Crystal, Symmetry, Method, Result
Co₂NiCdN, P4/mmm, DFT (PBEsol), electronic DOS in a window of about ±0.2 eV centered on the Fermi energy 1.009 states/eV per atom; near-E_F spin polarization -36.90 %; Voigt–Reuss–Hill shear modulus 87.95 GPa; polycrystalline Young's modulus (Hill) 231.0 GPa; c11 336.6 GPa; c12 118.1 GPa
LiThNSe, R-3m, HSE06 hybrid DFT, a 4.061 Å; lattice parameter c 31.81 Å; ρ 7.281 g/cm^3; mean NN distance 2.417 Å; shortest bond length from Se to its first coordination sphere 2.492 Å; distance from Se to its farthest first-shell neighbor 2.614 Å
GeO, P2₁/m, HISS, calculated energy band gap 3.26 eV
Fe₄Ni₅, I4/mmm, MACE-MPA-0 (machine-learned potential), Voigt–Reuss–Hill shear modulus 77.72 GPa; polycrystalline Young's modulus (Hill) 203.9 GPa; c11 302.0 GPa; c12 85.08 GPa; c13 154.6 GPa; c33 235.3 GPa
PbGe₇, P-4m2, r2SCAN meta-GGA, formation energy from the elements 0.10 eV per atom
LaGa₃Al₂, P-3m1, MS2, electronic DOS in a window of about ±0.2 eV centered on the Fermi energy 0.279 states/eV per atom
CdIrZn₂, I-4m2, DFT (PBEsol), volume per atom 14.9 Å^3/atom
COSe, R3m, optPBE-vdW, volume per atom 24.1 Å^3/atom